{"compound": "In in place of one Mo atom 0.1 Å below the Mo/Si-terminated tetragonal MoSi2(110) surface", "system": "In relaxes off the site", "method": "rev-vdW-DF2", "remark": "this method missed its lab check on pure metals", "substitutional incorporation energy (In source: gaseous InH3 minus 3/2 H2, Mo sink: crystalline Mo) [eV]": -0.81, "E_segr from a like site at 4.6 Å depth to this site (negative if exothermic) [eV]": -3.65}
{"compound": "single Rh_Ir defect on a site 4.6 Å under the stepped (211) surface of Ir", "method": "BEEF-vdW on rescaled rev-vdW-DF2 geometries", "remark": "the same calculation in rev-vdW-DF2 missed its lab check on pure metals", "substitution energy of Rh for Ir relative to bulk Rh and bulk Ir [eV]": -0.06}
{"compound": "Rh_Co in CoSi2(110) (Co/Si-terminated, site depth 3.8 Å)", "method": "BEEF-vdW on rescaled rev-vdW-DF2 geometries", "remark": "the same calculation in rev-vdW-DF2 missed its lab check on pure metals", "substitution energy ΔE_sub (Rh source: solid Rh, Co sink: bulk ferromagnetic Co) [eV]": 0.04}
{"compound": "Ta in place of one Ti atom 0.6 Å below the Si/Ti-terminated C54-TiSi2(131) surface", "system": "axes a < b < c", "method": "r2SCAN+rVV10 on rescaled rev-vdW-DF2 geometries", "remark": "the same calculation in rev-vdW-DF2 missed its lab check on pure metals", "substitution energy of Ta for Ti relative to bulk Ta and bulk Ti [eV]": 0.32, "E_segr from a like site at 4.6 Å depth to this site (negative if exothermic) [eV]": 0.15}
{"compound": "Zr in place of one Si atom in the top plane of the Si-terminated IrSi(011) surface", "system": "axes b < a < c", "method": "r2SCAN+rVV10 on rescaled rev-vdW-DF2 geometries", "remark": "the same calculation in rev-vdW-DF2 missed its lab check on pure metals", "substitution energy of Zr for Si relative to bulk Zr and bulk Si [eV]": -0.28}
{"compound": "amorphous Ni50Zr50 with one Zr atom replaced by Hf", "system": "mean over sites", "method": "r2SCAN meta-GGA", "remark": "not checked against measurements; a learned potential made the glass; only 2 sites gave a value", "energy of substitution with Hf and Zr chemical potentials taken from the bulk elements [eV]": -0.06}
{"compound": "Mo(100) slab with a single H-for-Mo substitution at 3.0 Å depth", "system": "H sits at the side of the vacancy, whose formation is included", "method": "RPBE on rescaled rev-vdW-DF2 geometries", "remark": "the same calculation in rev-vdW-DF2 missed its lab check on pure metals", "E_sub(H_Mo), references ½ H2 gas and solid Mo [eV]": 2.26, "E_segr from a like site at 4.6 Å depth to this site (negative if exothermic) [eV]": -0.66}
{"compound": "Hf in place of one Al atom in the top plane of the Al-terminated NiAl(100) surface", "method": "RPBE on rescaled rev-vdW-DF2 geometries", "remark": "the same calculation in rev-vdW-DF2 missed its lab check on pure metals; the clean slab may be magnetic", "substitution energy of Hf for Al relative to bulk Hf and bulk Al [eV]": 0.16}
{"compound": "Pd_Co in CoSi(100) (Co/Si-terminated, site depth 4.3 Å)", "method": "rev-vdW-DF2", "remark": "this method missed its lab check on pure metals; the clean slab may be magnetic", "substitution energy ΔE_sub (Pd source: solid Pd, Co sink: bulk ferromagnetic Co) [eV]": 0.72}